| formula | space group | case | functional | remark | result |
|---|---|---|---|---|---|
| cubic Ni3ZnS4 | #215 | - | optB88-vdW+SOC | - | N(E) within ~0.2 eV of EF 0.869 states/eV per atom |
| tetragonal In3Sc4N7 | #139 | - | mBEEF | - | volume per atom 12.0 Å3/atom |
| orthorhombic Sn2In6Ag2AuCu5 | #42 | - | DFT-PBEsol | - | volume per atom 18.6 Å3/atom |
| orthorhombic MnNiY | #51 | - | MACE-MPA-0 (machine-learned potential) | doubtful: it relaxed to a cell whose proportions differ from the given one's by over 8% | softest optical mode frequency at q = 0 (negative if unstable) 86.89 cm⁻¹ |
| Bi2Sc2O | P4/mmm | at 8 GPa | PBEsol+SOC | - | N(E) within ~0.2 eV of EF 0.788 states/eV per atom |
| monoclinic CuBaSbTe3 | #11 | - | MACE-MPA-0 (machine-learned potential) | - | volume per atom 33.9 Å3/atom |
| TaNi2 | Cmmm | - | WC | doubtful: it includes the strain energy of another functional's geometry | heat of formation -0.17 eV/atom |
| tetragonal BeO | #136 | uniaxially strained by -3% along [100] | DFT-PBEsol | - | energy difference ΔE with respect to the unstrained lattice 5.557 meV/atom; axial stress under uniaxial loading (tensile positive) -7.244 GPa |
| Cd6S2SeTe3 | P3m1 | -2.4% biaxial strain in the (10-10) plane, other dimensions held | SOGGA11 | - | energy difference ΔE with respect to the unstrained lattice 12.48 meV/atom; mean biaxial stress (tension positive) -2.102 GPa |
| SnGe3Te4 | Pmmm | - | PET-OMAD-S (machine-learned potential) | - | volume per atom 26.9 Å3/atom |
| monoclinic ZnCd2Mg2Te5 | #8 | - | DFT-PBEsol | - | me* 0.11 m₀ |
| trigonal Al6ScBP8 | #156 | - | DFT-r2SCAN | - | directional harmonic mean hole mass ⟨1/mh*⟩⁻¹ 0.446 m₀ |